Computed values

thermal ALD of Ir on Ir(211) from IrF6, then HCOOH, doses: 10 Pa for 2 s then 100 Pa for 10 s, with 5 s purges by a mean-field microkinetic model on optB88-vdW//rev-vdW-DF2 (worse than guessing on published processes) (remark: this model missed its lab check; every site acts as a step edge in the model; near this end, the outcome rests on a by-product's vapour pressure, which is very unsure) => lower limit of the ALD temperature window (scanned from 50 to 400 °C) 50 °C
substoichiometric polar Pca2_1 HfO$_{2}$ with uncompensated oxygen vacancies occupying 6.25% of the O sublattice, at zero stress, Hf$_{32}$O$_{60}$ supercell without domain walls, tensor axes: 1 long axis, 3 along P (P = 0 in fluorite) by r2SCAN+rVV10 => e33^clamped-ion 0.62 C/m2, internal-strain part of the piezoelectric stress constant e33 -2.62 C/m2, clamped-ion elastic stiffness C33 421 GPa
amorphous Si$_{3}$N$_{4}$ with surface densities of 4.3 NH$_{2}$ and 4.3 NH per nm², reaction [C7H5O2]* + MoCl5 → Cl* + [C7H5O2]MoCl4 at a full inhibitor layer of benzoic acid (bound by PhCOOH + NH2* → C7H5O2* + NH3; 4.3 per nm²), surface cell area 1.16 nm² by r2SCAN+rVV10 (remark: not checked against measurements; from a constrained structure, not a true saddle; its edge-sharing tetrahedra may be unusually reactive; one patch of a glass that a learned potential made; the slab has a lower form) => E$_{TS}$ relative to the separated reactants 3.56 eV, surface reaction barrier starting from the adsorbed state 4.22 eV
B1 MgO, C$_\text{O}$, charge +3, spin 1/2, about Cs symmetry, nucleus: O with 1 C at 1.43 Å and 5 Mg at 2.11 to 2.41 Å, 1.43 Å from the atom with the most spin, mean of 2 alike by r2SCAN on HSE06 geometries (remark: this charge is never the stable one) => ¹⁷O C$_{Q}$ -8.30 MHz, Voronoi spin population of the atom 0.099 electrons
wurtzite ZnO (space group P6$_{3}$mc, No. 186), (V$_\text{O}$ + Ag$_\text{Zn}$) complex, charge -1, atom: O with 3 Zn at 1.93 to 1.94 Å and 1 Ag at 2.36 Å, 2.4 Å from the defect by r2SCAN => ground-state Bader charge of O -1.25 e, O Bader charge variation ΔQ with respect to the perfect lattice 0.02 e
cementite-type Pd$_{3}$P, at the r2SCAN equilibrium geometry, lattice constants ordered c < a < b by r2SCAN + Boltzmann transport with a constant relaxation time (remark: this method missed its lab check on Hall coefficients for a constant mean free path) => ordinary low-field Hall coefficient R$_{H}$ for B ∥ a at 295 K (negative for electrons) 0.361 ×10⁻¹⁰ m³/C, ordinary R$_{H}$ at 295 K (H ∥ b, low-field limit, negative if electron-like) -1.08 ×10⁻¹⁰ m³/C, 295 K low-field ordinary Hall coefficient (B along c, electrons negative, holes positive) -2.47 ×10⁻¹⁰ m³/C, ordinary R$_{H}$ at 295 K (low-field limit, directional average, negative if electron-like) -1.06 ×10⁻¹⁰ m³/C
InGaZnO4 (R3m) with Nb on 11.1% of the In sites (1.4×10²¹ cm⁻³), crystal with Ga and Zn in separate layers, periodic array of neutral dopants, at the undoped r2SCAN lattice, site symmetry m, no spin-orbit coupling by LAK on r2SCAN geometries (remark: the same calculation in HSE06 missed its lab check; another form is close in energy, and other methods may prefer it) => shift of the absorption onset to higher energy on filling the rigid bands of the undoped host with as many electrons 1.323 eV, optical effective mass m*$_{opt}$ from rigidly filling the undoped host's conduction band with as many electrons 0.466 m_e, bare plasma energy for the same number of electrons in the rigid bands of the undoped host 2.01 eV
m-HfO$_{2}$, Ru$_\text{i}$, charge +2, spin 1, about Ci symmetry, nucleus: O with 4 Hf at 2.18 to 2.29 Å, 2.64 Å from the atom with the most spin, mean of 2 alike by HSE06 (remark: the ground state is unsure) => Fermi contact hyperfine coupling a$_{iso}$ of ¹⁷O -21.5 MHz, axial component of the ¹⁷O hyperfine tensor, (A∥ − A$_{iso}$)/2 -5.03 MHz, Voronoi spin population of the atom 0.067 electrons, PAW-sphere s spin population of the atom 0.005 electrons, p contribution to the site's PAW-sphere spin magnetisation 0.048 electrons
amorphous indium gallium zinc oxide with an atomic ratio of In:Ga:Zn = 10:1:1, O atom (bonded to 4 In at 2.16 to 2.19 Å), quenched structure 1, no defects by r2SCAN (remark: such values missed their lab check; a learned potential made the glass) => ¹⁷O quadrupole coupling constant (C_Q) -1.45 MHz, EFG tensor asymmetry 0.81
amorphous In-Ga-Zn oxide (In:Ga:Zn = 4:1:1), O atom (bonded to 4 In; 3.77 Å from the defect) at an O vacancy (charge +2; the missing O was bonded to 4 In; nearest metals In at 2.3 Å, In at 2.3 Å, In at 2.5 Å, In at 2.6 Å and Ga at 3.7 Å) by HSE06 on r2SCAN geometries (remark: such values missed their lab check; a learned potential made the glass) => ¹⁷O quadrupole coupling constant (C_Q) -1.00 MHz
rutile-structured TiO$_{2}$ with Ti-site co-substitution of 4 Mg and 8 Ta per 12-f.u. supercell, lowest arrangement found, stress-free, space group P42/mnm, the ideal rutile cell's axes a ≤ b, single domain at 0 K and fixed strain by PBEsol (remark: the same calculation in r2SCAN+rVV10 missed its lab check; undoped rutile TiO2 comes out much too soft) => average static dielectric constant 31.0, ε$_{a}$(0) 30.6, static permittivity in the b direction 30.6, static permittivity ε$_{c}$ 31.9
SiMe3Cl adsorbed on hydroxylated anatase TiO2(001), with 4.7 terminal OH per nm², intact molecule, surface coverage 0.78 nm^-2 by HSE06-D3//r2SCAN+rVV10 (remark: not checked against measurements; the real surface's reconstruction is left out) => adsorption energy, defined as E(adsorbate/surface) − E(surface) − E(free adsorbate) -0.76 eV
HfZrO4 (space group Pc), interstitial O next to interstitial O, polar orthorhombic phase, Hf and Zr in alternate (001) planes, charge 0, on the O site with 2 Zr at 2.04 to 2.16 Å and 1 Hf at 2.13 Å, atom: Hf with 8 O at 2.04 to 2.66 Å, 2.7 Å from the defect by r2SCAN => ground-state Bader charge of Hf 2.66 e, Hf Bader charge variation ΔQ with respect to the perfect lattice 0.00 e
zinc-blende Ge$_{0.5}$Si$_{0.5}$, Ta$_\text{Ge}$, ordered configuration, -1 charge state, 2 unpaired spins, carrier scattering excluded by HSE06 (partly with r2SCAN force constants) + T-matrix and Boltzmann transport (remark: the same calculation in r2SCAN missed its lab check on dopants that give free carriers; leaves out scattering by the defect's spin or reorientation; from a small supercell, whose images affect the defect strongly; the real, disordered material conducts heat much less well) => n$_{defect}$ for a 10% reduction in κ$_{L}$ at 300 K 1.1e+18 cm⁻³, n$_{defect}$ for a 50% reduction in κ$_{L}$ at 300 K 2.5e+19 cm⁻³
atomic H adsorbed on Ge(111), with one H on each top Ge atom, coverage of 0.80 nm⁻² by HSE06-D3//r2SCAN+rVV10 (remark: not checked against measurements; at best metastable, as a reacted form is lower in r2SCAN+rVV10; a bond of the surface opens) => adsorption energy, defined as E(adsorbate/surface) − E(surface) − E(free adsorbate) -0.74 eV, E$_{ads}$ (vs. ½ H$_{2}$) 1.52 eV
amorphous indium gallium zinc oxide with an atomic ratio of In:Ga:Zn = 3:1:2, O atom (bonded to 2 In and 1 Zn; to 2 In and 2 Zn without the defect; 2.75 Å from the defect) at interstitial H (charge +1; as a hydroxyl; nearest metals Zn at 2.3 Å, Zn at 2.4 Å, In at 2.6 Å, In at 2.6 Å and In at 2.8 Å) by r2SCAN (remark: not checked against measurements; a learned potential made the glass; without the cell's charged background, about 0.2 eV higher per unit of positive charge; with the core hole its sign may differ) => O 1s binding energy shift in the initial-state approximation, relative to the O mean in the pristine film -0.17 eV, initial-state O 1s core-level shift (CLS) from the same atom's binding energy in the pristine structure -0.75 eV